Compound & System & Theory & Remark & Reorganisation energy λ for q = +1, starting at the q = 0 equilibrium geometry [eV] & S (q = +1, from the q = 0 geometry) & Effective mode energy in charge state +1, one-dimensional +1/0 configuration coordinate [meV] & Effective mode energy in charge state 0, one-dimensional +1/0 configuration coordinate [meV] & Spectral width of the emission at T = 0 K (h⁺ capture, initial q = 0) [eV] \\
\hline
theta-aluminum oxide & Hf-for-Al substitution (Hf$_\text{Al}$), Al site surrounded by 6 O atoms averaging 1.93 Å away, m$_{tot}$(q = +1) = 0 μB, m$_{tot}$(q = 0) = 1 μB & HSE06 & such values missed their lab check & 1.74 & 41 & 37 & 35 & 0.72 \\